Calculated properties

Compound & Space group & Case & Method & Remark & Result \\
\hline
2-atom Sb cluster on Ru(0001) covered by a full monolayer of H in fcc hollow sites & - & best structure from the search, no reaction with the substrate & r2SCAN+rVV10 & this method missed its lab check & energy released per atom on forming the adsorbed cluster from free gas-phase atoms (positive if exothermic) 3.34 eV \\
monoclinic HfO2 & P21/c & N on O's site next to Ta on Hf's site, on the O site with 3 Hf neighbours at a mean 2.08 Å, net spin 1 μB at charge +3 and 0 μB at charge +2, in a metastable form at charge +3 & HISS & one charge is never the lowest (negative U); the pair isn't bound at some charges; such barriers missed their lab check, and real ones can be far lower & classical thermal barrier for electron capture from the 1D configuration-coordinate model, starting charge state +3 2.23 eV; activation barrier for capture of an electron at charge +3, Marcus model 1.85 eV \\
amorphous mixed oxide of indium, gallium and zinc in the atomic proportions 5:1:6 & - & In atom (bonded to 6 O; 3.24 Å from the defect) at an O vacancy with one H 3.3 Å away (charge -1; as H on metal; the missing O was bonded to 2 In and 2 Zn; the metals nearest to the vacant site are In at 1.6 Å, Zn at 1.8 Å, Zn at 2.0 Å, Zn at 2.3 Å and Zn at 3.6 Å) & HSE06 on r2SCAN geometries & such values missed their lab check, which had only other elements; a learned potential made the glass; it may ionize in a larger cell; metals trap two of the electrons, and in HSE06 such forms are almost never as stable as charge +1 & C_Q (e²qQ/h) of ¹¹⁵In -136 MHz \\
diamond (Fd-3m) with Sn on 3.12% of the C sites (5.5×10²¹ cm⁻³) & - & periodic array of neutral dopants, at the undoped r2SCAN lattice, site symmetry -43m & r²SCAN & not checked against measurements & ⟨dNN⟩ around Sn 1.874 angstrom; Sn off-center displacement 0.00 angstrom; average nearest-neighbor distance of the replaced atom in the undoped crystal 1.541 angstrom \\
the aqueous cleavage of the Zr-O bond of Zr(OH)3-OZr(OH)3 (a cluster model of ZrO2) by HF & - & no further explicit waters, etchant at 1 mol/L, a path on which the metal first binds the new group & LC-ωPBE-D3(BJ)/SMD//B3LYP-D4 & this method missed its lab check; the change with temperature is unreliable; the metal has fewer neighbors than in many solids, so may react far more easily than its film; the metal may hold too few waters; ωB97M-V's barriers on metals are below measured ones; forms with a further bridge, which can be much lower, were left out & log10(k_Eyring/s⁻¹) per bond at 80 °C with 1 mol/L etchant 3.8 \\
bixbyite indium(III) oxide & Ia-3 & rhodium incorporated on the indium sublattice, charge +1, spin 1/2, on the In site with 6 O at a mean 2.18 Å, about Ci symmetry, nucleus: In with 6 O at 2.11 to 2.29 Å, 3.34 Å from the atom with the most spin, mean of 2 alike & HSE06 & the isotropic part lacks core polarization & indium-115 isotropic HFC constant 75.6 MHz; axial hyperfine parameter b for indium-115 (with A∥ = a + 2b) 6.49 MHz \\
clean C54-TiSi2(001) with adsorbed WCl5 & - & undissociated, 0.64 molecules/nm² & optB88-vdW & not checked against measurements; the thin slab distorts; the surface is metastable, as it has a lower form; at best metastable, as a reacted form is lower in r2SCAN+rVV10 & adsorption energy, negative when adsorption is favourable -6.43 eV \\
electron-attachment-induced fragmentation of vapor-phase TaF4(NH2) into TaF3(NH2)⁻ and neutral F & - & - & CCSD(T)//ωB97X-D3(BJ) & not checked against measurements & thermochemical reaction threshold ΔE(0 K) 4.68 eV \\
amorphous In-Ga-Zn oxide (In:Ga:Zn = 2:1:3) & - & O atom (bonded to 1 In and 3 Zn; 3.38 Å from the defect) at an O vacancy holding one H (charge +1; as H on metal; the missing O was bonded to 1 In, 1 Ga and 2 Zn; nearest metals Zn at 1.8 Å, Zn at 1.9 Å, In at 2.2 Å, Ga at 2.3 Å and Zn at 3.4 Å) & r²SCAN & not checked against measurements; a learned potential made the glass; without the cell's charged background, about 0.2 eV higher per unit of positive charge; with the core hole its sign may differ & initial-state O 1s core-level shift (CLS) from the mean O binding energy in the defect-free film -0.39 eV; change in the atom's initial-state O 1s binding energy on introducing the defect 0.21 eV \\
h-BN & P63/mmc & B on N's site next to interstitial H, at the measured lattice, charge 0, spin 1/2, about Cs symmetry, nucleus: N with 3 B at 1.43 to 1.46 Å, 2.66 Å from the atom with the most spin, mean of 2 alike & PBEsol on HSE06 geometries & - & isotropic part of the nitrogen-14 hyperfine tensor 2.03 MHz; nitrogen-14 anisotropic hyperfine parameter (A∥ − a)/2 1.64 MHz; quadrupolar coupling constant CQ for nitrogen-14 0.40 MHz; net spin within the atom's Voronoi cell 0.022 electrons \\
bixbyite scandia & - & interstitial hydrogen atom complexed with a scandium monovacancy, charge 0, C1 symmetry, local vibrational mode: the highest of 4, mainly a stretch of O-H & HSE06 at r2SCAN's lattice & rough, as the stretch pulls hard on its neighbours & mode frequency (harmonic) 3535 1/cm \\
cubic carbon & Fd-3m & substitutional platinum impurity, charge -1, spin 3/2, about Td symmetry, nucleus: Pt with 4 C at 1.88 Å, part of the defect and with the most spin & PBEsol on HSE06 geometries & transition-metal guests' couplings missed their lab check; much of the isotropic part may be the PAW potential's error; the orbital term is left out, and may be large & A_iso(¹⁹⁵Pt) -295 MHz \\